When BaCdSnTe4 (space group #40) is calculated with r²SCAN+rVV10, the net moment is 0.00 μB per atom.
When VGaSi2 (space group C2) is calculated with r2SCAN, the energy of formation is -0.30 eV per atom.
We ran r2SCAN on Cu2Be2GeO5 (space group #72) and found that its density is 4.57 g/cm³, its energy above competing phases is 98 meV/atom and its cohesive energy is 5.15 eV/atom.
We ran r2SCAN on Zn2Ru2O5 (space group Cmc21) and found that its volume is 10.8 Å³ per atom.
We ran r2SCAN on CrCoAl2(110) (space group #123) and found that its surface energy is 1.91 J/m².
When ScVWO7 (space group #2) is calculated with r²SCAN+rVV10, the energy of formation is -2.81 eV per atom.
When CrFeAs (space group #189) is calculated with r2SCAN, the shear modulus is 55 GPa and the Young's modulus is 134 GPa.
We ran r²SCAN+rVV10 on Rb2(NH2)Cl (space group #57) and found that its density is 3.15 g/cm³, its energy above competing phases is -1 meV/atom and its cohesive energy is 3.13 eV/atom.
When AgCuF3 (space group P-1) is calculated with r²SCAN+U, the largest atomic moment is 0.79 μB, the magnetisation is 0.00 T and the lead of parallel spins over the best other order is -17 meV per magnetic atom.
We ran r2SCAN on ScW2N5 (space group #147) and found that its volume is 15.1 Å³ per atom.
When Sr2Fe3O6Te (space group #139) is calculated with r2SCAN, the energy of formation is -2.05 eV per atom.
When half-Heusler MnIrSb is calculated with r2SCAN, the density is 10.71 g/cm³, the cohesive energy is 4.67 eV/atom and the states at Fermi level is 0.521 per eV per atom.
When Mn3CuAl2Ge2 (space group #115) is calculated with r2SCAN, the energy of formation is -0.15 eV per atom.
When Cu2Cd3O5 (space group P21/c) is calculated with r²SCAN+U, the volume is 11.9 Å³ per atom.
We ran r2SCAN on LuZrMnB6 (space group Pmma) and found that its density is 7.43 g/cm³, its energy above competing phases is 44 meV/atom, its cohesive energy is 6.37 eV/atom and its states at Fermi level is 0.10 per eV per atom.
We ran r²SCAN+rVV10 on WFeBi2 (space group #8) and found that its density is 11.07 g/cm³, its energy above competing phases is 75 meV/atom and its cohesive energy is 4.53 eV/atom.